Computed values

Within r2SCAN meta-GGA, FeTaHf (I4mm, no. 107) is found to have a mean Bader basin volume V_Bader of Hf of 15.2 Å^3, a mean Bader basin volume V_Bader of Ta of 18.7 Å^3 and a mean Bader basin volume V_Bader of Fe of 16.0 Å^3.

Within r2SCAN meta-GGA, Al9Cr2Ca (P6/mmm, no. 191) is found to have a formation enthalpy of -0.09 eV per atom.

AuPd2Fe2 (C2/m, no. 12) was studied in r2SCAN meta-GGA, where its volume per atom equals 14.6 A^3/atom.

paralaurionite (PbOHCl) was studied in r²SCAN+rVV10, where its elastic constant C11 equals 76.5 GPa, its elastic constant C12 equals 33.8 GPa, its elastic constant C13 equals 25.0 GPa, its elastic constant C22 equals 63.6 GPa, its elastic constant C23 equals 26.8 GPa and its elastic constant C33 equals 46.9 GPa.